HSE predicts that tungsten at the hafnium position (W_Hf) in polar orthorhombic HfO₂ in Pca2₁ (charge -1, spin 3/2, about C1 symmetry, nucleus: O with 3 Hf at 2.03 to 2.12 Å, 2.79 Å from the atom with the most spin) (remark: the electron may be partly the host's own) has a local p-channel spin population (PAW-sphere projection) of 0.012 electrons.

rev-vdW-DF2 gives MoHCp(CO)3 adsorbed on Mo(110) precovered with 11.4 O per nm² (surface cell area 1.75 nm²) (remark: a bond is so stretched that an adsorbate may be little more than its pieces; it may split as it lands; the layer has a lower arrangement that the search missed) a minimum Mo-Mo bond length between adsorbate and surface of 2.84 Å, a nearest-neighbour C_ads–Mo_surf distance of 2.05 Å, a nearest-neighbour O_ads–Mo_surf distance of 2.13 Å, a nearest-neighbour H_ads–Mo_surf distance of 1.86 Å, a longest molybdenum-carbon bond length in the adsorbate of 2.42 Å and a longest C-C bond length in the adsorbate of 1.44 Å.

ωB97M-V//r2SCAN+rVV10 predicts that the reaction In(SCH3)* + CH3SH(g) → In(SCH3)2* + H* (on O) at a top In atom (originally bonded to 5 O) on bare bixbyite In2O3(111) (1.78 nm² cell) (remark: not checked against measurements; a state may be metastable) has a reaction energy of the ligand's uptake of -1.10 eV.

r²SCAN predicts that the V_Si defect at the 90° Shockley partial with Si core in cubic SiC in F4̄3m (Burgers vector 1/6⟨112⟩, line along ⟨110⟩, glide plane (111), core structure: glide set, with the double-period reconstruction, one defect per 12.3 Å of line) (remark: not checked against measurements; a neighbour fills the vacancy at the core or in the bulk) has a +2/+1 charge-state transition energy at the dislocation core, referenced to the bulk valence band edge of 0.79 eV and a +1/0 charge-state transition energy at the dislocation core, referenced to the bulk valence band edge of 1.23 eV.

r2SCAN on HSE06 geometries gives the boron–boron complex (B_Al–B_Al) in wurtzite AlN in P6₃mc (charge +1, spin 1/2, about C1 symmetry, nucleus: N with 4 Al at 1.87 to 1.90 Å, 2.92 Å from the atom with the most spin) a CQ(¹⁴N) of 0.10 MHz and a net unpaired spin inside the atomic Voronoi polyhedron of 0.028 electrons.

PBE0-D3(BJ)//ωB97X-D3(BJ) gives the gas-phase dissociative ionization e⁻ + Se(NH2)(NHtBu) → Se(NH2) + NHtBu⁺ (rearranged) + 2 e⁻ (remark: not checked against measurements) a 0 K thermochemical threshold energy of 7.05 eV.

transition-state theory on rev-vdW-DF2//r2SCAN+rVV10 predicts that the reaction SiH2* → SiH* + H* (further dissociation; following SiH4 → SiH3* + H* and then SiH3* → SiH2* + H*; the grafted Si is bonded to three Cu of the surface) on clean copper (111) surface (0.88 nm² surface cell) (remark: not checked against measurements) has a log10 of the rate constant in s⁻¹ at 100 °C of 10.8, a log10 of the rate constant in s⁻¹ at 200 °C of 11.2, a log10 of the rate constant in s⁻¹ at 300 °C of 11.6 and a log10 of the rate constant in s⁻¹ at 400 °C of 11.8.

r2SCAN ΔSCF on r2SCAN+rVV10 geometries gives an N atom (in C2H6N; bonded to 2 C, and to Ge of the surface) of the adsorbed product of the step ZrCp(NMe2)3 → Zr(C5H5)(NMe2)2* + NMe2* on unpassivated germanium (100) in the p(2×2) tilted-dimer structure (coverage 0.78 × 10¹⁴ cm⁻²) (remark: its lab check passed, but had no case like this; the product may have lower forms) an EB(N 1s) (adsorbate-free surface E_vac = 0, calibrated to one experimental line) of 402.53 eV.